r2SCAN meta-GGA run on Be1 Se4 Zn3 [P-43m, cubic], As incorporated on the Se sublattice, 1 of 16 replaced finished: substitution energy = 2.27 eV
DFT (PBEsol) run on S1 Te1 W1, As incorporated on the Te sublattice in a sheet, 1 of 12 replaced finished: substitution energy = 0.82 eV
BLYP run on C1 Cs1 [Pnma, orthorhombic], P incorporated on the C sublattice (6-fold site), 1 of 16 replaced (remark: doubtful: it includes the strain energy of another functional's geometry) finished: substitution energy = 0.62 eV
r2SCAN meta-GGA run on Bi3 In3 S8 [R-3m, rhombohedral], Cd incorporated on the In sublattice (6-fold site), 1 of 6 replaced finished: substitution energy = -0.50 eV
PET-MAD-S 1.6 (machine-learned potential) run on As2 W1 [C2/m, monoclinic], Cl incorporated on the As sublattice (8-fold site), 1 of 24 replaced finished: substitution energy = 1.32 eV
HSE06 hybrid DFT run on MgCu2GeTe4 [I-42m], Hg substituting for Cu, 1 in 10 (remark: doubtful: it includes the strain energy of another functional's geometry) finished: substitution energy = 0.82 eV
MACE-MPA-0 (machine-learned potential) run on Ag1 In5 [P4/mmm, tetragonal], Mg incorporated on the In sublattice (site 3 of 3), 1 of 20 replaced finished: substitution energy = -0.33 eV
HSE06 hybrid DFT run on Se1 Sn3 Te2 [P-3m1, trigonal], P incorporated on the Se sublattice, 1 of 4 replaced (remark: doubtful: it includes the strain energy of another functional's geometry) finished: substitution energy = 1.19 eV
DFT (PBEsol) run on Ag1 N1 O3 [P21212, orthorhombic], Na incorporated on the Ag sublattice, 1 of 8 replaced finished: substitution energy = -3.56 eV
PET-OMat-S (machine-learned potential) run on Pd4CuIn3 [P4/mmm], Pt substituting for Pd (8-fold site), 1 in 16 finished: substitution energy = 0.14 eV
DFT (PBEsol) run on Te1 Zr7 [Fm-3m, cubic], P incorporated on the Te sublattice, 1 of 4 replaced finished: substitution energy = 0.09 eV
MACE-MPA-0 (machine-learned potential) run on Cu1 Ge1 Zr1 [P4/nmm, tetragonal], Pt incorporated on the Cu sublattice, 1 of 8 replaced finished: substitution energy = -1.06 eV
vdW-DF2 run on Au1 C2 Nb4 Si1 [P-6m2, hexagonal], P incorporated on the C sublattice, 1 of 8 replaced (remark: doubtful: it includes the strain energy of another functional's geometry) finished: substitution energy = 1.03 eV
r2SCAN meta-GGA run on Ca2 Rh4 Sb1 Sn3 [C222, orthorhombic], Bi incorporated on the Sn sublattice (4-fold site), 1 of 9 replaced finished: substitution energy = 0.84 eV
HSE06 hybrid DFT run on Mg3 Zr4 [P63/m, hexagonal], Al incorporated on the Mg sublattice, 1 of 12 replaced finished: substitution energy = -0.71 eV
SevenNet-0 (machine-learned potential) run on Al2 Ba1 S2 Se2 [Cccm, orthorhombic], As incorporated on the S sublattice, 1 of 8 replaced finished: substitution energy = 2.15 eV